Calculated properties

- tetragonal (P42/nmc) HfO2 with Ni on 9.38% of the cation sites and compensating vacancies on 4.69% of the O sites, stress-free, one quasi-random Hf29Ni3O61 cell: r²SCAN+rVV10 (remark: not checked against measurements; the tetragonal cell is distorted, and is tetragonal only on average) shortest edge of the pseudocubic cell 5.059 Å, middle edge of the pseudocubic cell 5.061 Å, longest edge of the pseudocubic cell 5.067 Å
- amorphous Ga-Zn mixed oxide with a molar Ga-to-Zn ratio of 1:2, Zn atom (with a share of the trapped electrons; neighbours O at 2.05, 2.14 and 2.14 Å; nearest metal Ga at 2.46 Å; 2.31 Å from the defect) at interstitial H (charge -1; as a hydroxyl; nearest metals Ga at 2.3 Å, Zn at 2.3 Å, Zn at 2.4 Å, Zn at 2.6 Å and Zn at 2.7 Å): LAK ΔSCF on r²SCAN geometries (remark: not checked against measurements; a learned potential made the glass; metals trap two of the electrons, and in HSE06 such forms are almost never as stable as charge +1; includes a lasting rearrangement of the glass; without the cell's charged background, about 0.2 eV higher per unit of positive charge) core-level Zn 2p binding-energy shift (relative to its element's mean in the defect-free film) -0.17 eV
- m-HfO2 (space group P21/c) with substitutional Y at 6.25% and Ti at 3.12% of cation sites plus charge-compensating vacancies at 1.56% of O sites, zero stress, one Hf29Y2TiO63 special quasirandom structure (SQS): GGA-PBEsol (remark: not checked against measurements) energy relative to the polar Pca21 phase -55.9 meV per formula unit
- W (Im-3m), freestanding [111]-oriented nanowire, 1.19 nm in diameter,, 19-atom repeat unit: PBEsol on rescaled r²SCAN geometries (remark: not checked against measurements) excess energy over the bulk crystal (0 K) 1.275 eV/atom, excess energy per nominal surface area (0 K) 3.83 J/m²
- amorphous In-Ga-Zn-O (In:Ga:Zn = 1:2:1), Ga atom (bonded to 5 O; 3.25 Å from the defect) at an O vacancy holding one H (charge -1; as H on metal; the missing O was bonded to 1 In, 1 Ga and 1 Zn; nearest metals Ga at 1.7 Å, In at 2.1 Å, Zn at 2.5 Å, Ga at 2.9 Å and Ga at 3.1 Å): r²SCAN (remark: such values missed their lab check; a learned potential made the glass; it may ionize in a larger cell; metals trap two of the electrons, and in HSE06 such forms are almost never as stable as charge +1) quadrupole coupling C_Q of ⁷¹Ga 8.5 MHz, field-gradient asymmetry η 0.80
- cristobalite-like GeSe2 (I-42d), Sb on Se's site: DD-RSH-CAM (remark: this method missed its lab check on levels) emission width at 300 K (hole capture at charge -1) 0.27 eV
- amorphous InGaZnO4, O atom (neighbours Ga at 1.95 Å (which has 5 O), Zn at 2.06 Å (4 O), In at 2.12 Å (5 O), In at 2.29 Å (5 O); 1.58 Å from the defect) at an O vacancy (charge +2; the missing O was bonded to 1 In, 1 Ga and 2 Zn; nearest metals Ga at 2.0 Å, Zn at 2.1 Å, Zn at 2.2 Å, In at 2.4 Å and Ga at 3.5 Å), 1 eV broadening, energy scale calibrated to ZnO's measured peak: LAK with a full core hole on r²SCAN geometries (remark: not checked against measurements; a learned potential made the glass) peak cross-section of the O K-edge absorption (1st of 5 peaks) 1.21 Mb, peak cross-section of the O K-edge absorption (2nd of 5 peaks) 0.78 Mb, peak cross-section of the O K-edge absorption (3rd of 5 peaks) 0.63 Mb, peak cross-section of the O K-edge absorption (4th of 5 peaks) 0.63 Mb, peak cross-section of the O K-edge absorption (5th of 5 peaks) 0.42 Mb
- single oxygen vacancy with 2 extra H near the amorphous SiO2/amorphous InGaZnO4 heterointerface (model 2), within non-crystalline InGaZnO4, 3.2 Å from interface no. 1: r²SCAN (remark: one site in one model; the passivant doesn't stay bonded at the defect; the defect moves or rebonds away from this site; an unsure charge correction; its depth differs with its charge; not checked against measurements) binding energy (positive if bound) relative to 2 free H atoms (Fermi level at the CBM of amorphous InGaZnO4) 6.68 eV
- amorphous In-Ga mixed oxide with a molar In-to-Ga ratio of 1:1, O atom (bonded to 2 In and 1 Ga; 3.79 Å from the defect) at an O vacancy (charge +2; the missing O was bonded to 3 In and 1 Ga; nearest metals In at 2.2 Å, Ga at 2.3 Å, In at 2.5 Å, In at 2.6 Å and Ga at 3.8 Å): LAK on r²SCAN geometries (remark: such values missed their lab check; a learned potential made the glass) quadrupole coupling C_Q of ¹⁷O 4.34 MHz
- C vacancy near the interface of SiO2 on 4H-SiC(11-20), on the 4H-SiC side, 5.3 Å from interface 2, site with 4 Si nearest neighbors: HISS (remark: one site in one model; the same calculation in HSE06 missed its lab check) effective correlation energy U (charge +1) 0.07 eV, effective correlation energy U (charge 0) 1.28 eV, effective correlation energy U (charge -1) -0.05 eV
- cubic BN, substitutional tungsten on the boron site, charge-neutral, 1 unpaired spin: r²SCAN (remark: the force constants are rough) stretching force constant between W and N (the 2 nearest N) 29.8 eV/Å², stretching force constant between W and N (the 3rd to 4th nearest N) 24.6 eV/Å²
- pair of neutral Na and V atoms in vacuum, pair energy minus the sum of the isolated-atom energies, lowest state found: scalar-relativistic LDA (remark: not checked against measurements) interaction energy (0.15 Å apart) 8940.2 eV, interaction energy (0.2 Å apart) 5105.2 eV, interaction energy (0.25 Å apart) 3189.8 eV, interaction energy (0.3 Å apart) 2149.6 eV, interaction energy (0.35 Å apart) 1525.4 eV, interaction energy (0.4 Å apart) 1073.2 eV
- Si(100)-(2×1), with one F on each dimer atom, etch step F2(g) → F (on a further Si and a further Si) + F (on a further Si), with the surface's Si-Si parted (the first reaction of F2 near the C-Si back bond of (*Si)CF3; once the site has reacted with 2 F2; C in place of the reacting Si atom), 1.18 nm² cell: transition-state theory on RPBE//r²SCAN+rVV10 (remark: r2SCAN+rVV10 missed its lab check on barriers; another bond may react more easily; the saddle may be that of another motion) log10 of the rate of crossing the barrier in s⁻¹ (from the gas at 1 Torr, per free site, 25 °C) -3.6, log10 of the rate of crossing the barrier in s⁻¹ (from the gas at 1 Torr, per free site, 250 °C) -0.7, log10 of the rate of crossing the barrier in s⁻¹ (from the gas at 1 Torr, per free site, 600 °C) 1.0
- bare TiN(100) slab, reaction [C6H4N3]* + Ru(EtCp)2 → EtCp* + [C6H4N3]Ru(EtCp)* (Ru(EtCp)2 = bis(ethylcyclopentadienyl)ruthenium) at a full inhibitor layer of benzotriazole (bound by benzotriazole → C6H4N3* + ½ H2; 5.0 per nm²), less one molecule per cell,, surface cell area 1.78 nm², p = 10 Pa: transition-state theory on rev-vdW-DF2//r²SCAN+rVV10 (remark: not checked against measurements; from a constrained structure, not a true saddle; with estimated vibrations) log10 of the rate constant of the reaction from the adsorbed state in s⁻¹ (250 °C) -77.3
- tetragonal perovskite PbTiO3, substitutional ruthenium on the titanium site: DD-RSH-CAM zero phonon line (hole capture at charge -1) 2.20 eV, relaxation energy (hole capture at charge -1) 1.03 eV, mean phonon energy (hole capture at charge -1) 72 meV, classical barrier to nonradiative capture (hole capture at charge -1) 0.33 eV, emission peak if radiative (hole capture at charge -1) 1.17 eV, emission width at 300 K (hole capture at charge -1) 0.68 eV
- Na substituting for Ba at the 180° domain wall on (100) in tetragonal BaTiO3, SrTiO3-clamped a and b axes, net charge -1 on the defect, crystal coordinates (0, 0, 0) in the non-polar parent cell, defect density on the wall 1 per 65 Å²: r²SCAN+rVV10 (remark: not checked against measurements; the defect partly reverses its neighbours; uncorrected for its images' field, which can attract the wall) binding energy to the wall (positive if they attract) 0.000 eV, size of its energy difference between the two domains 0.000 eV